DFT results

Formula; Theory; Result
free-standing 1T-ZrSe2 monolayer with O at the Se site; hybrid DFT (HSE06); "q at EF = E_VBM + Eg/2 0.00 e; sole thermodynamically stable charge 0.00 e"
free-standing single layer of 1T-PtS2 with one adsorbed nickel atom; hybrid DFT (HSE06); "q at EF = E_VBM + Eg/2 1 e; highest stable charge state 1 e; minimum stable charge state -1 e"